Ga$_{4}$AlAs$_{5}$ [No. 82] | PET-OMAD-S (machine-learned potential) | bulk modulus K 64 GPa
Cs$_{2}$LiOCl [No. 123] | DFT (PBEsol) | mean high-frequency relative permittivity 3.204 | n$_{∞}$ (orientational average) 1.790 | refractive index difference n$_{e}$ − n$_{o}$ -0.107